Simulation summary

niobium disulphide (NbS2) (P-3m1), under biaxial strain of +3% in the (0001) plane | PBE+D3(BJ) | lattice strain Δd/d_0 of the (0001) planes: -1.168 %
CdSe2Zn (P3m1), under biaxial strain of -0.5% in the (0001) plane | GGA-PBEsol | lattice strain Δd/d_0 of the (0001) planes: 0.371 %
MoTe8V2W (P3m1), under biaxial strain of +1% in the (0001) plane | rev-vdW-DF2 | lattice strain Δd/d_0 of the (0001) planes: -0.788 %
Mg3Sr (P6_3/mmc), under biaxial strain of +1.5% in the (0001) plane | r2SCAN meta-GGA | lattice strain Δd/d_0 of the (0001) planes: -0.817 %
zinc silicon nitride (ZnSiN2) (R3m), under biaxial strain of +1% in the (0001) plane | GGA-PBE | lattice strain Δd/d_0 of the (0001) planes: -0.469 %
Li2O6WZr (R3), under biaxial strain of -1.5% in the (0001) plane | GGA-PBE | lattice strain Δd/d_0 of the (0001) planes: 0.970 %
ScBi2FeO6 (R3), -0.5% biaxial strain in the (0001) plane | GGA-PBEsol | lattice strain Δd/d_0 of the (0001) planes: 0.455 %
AgAu4In (R3), under biaxial strain of +2% in the (0001) plane | GGA-PBEsol | lattice strain Δd/d_0 of the (0001) planes: -2.393 %
MoTe4W (P-6m2), under biaxial strain of +1.5% in the (0001) plane | rev-vdW-DF2 | lattice strain Δd/d_0 of the (0001) planes: -0.767 %
Fe4HfTa (P6_3mc), under biaxial strain of -0.75% in the (0001) plane | GGA-PBE | lattice strain Δd/d_0 of the (0001) planes: 0.479 %
C3CrMoTa (P3m1), under biaxial strain of -1% in the (0001) plane | GGA-PBE | lattice strain Δd/d_0 of the (0001) planes: 0.930 %
ScIn2AlO6 (R3), -2.4% biaxial strain in the (0001) plane | GGA-PBEsol | lattice strain Δd/d_0 of the (0001) planes: 2.271 %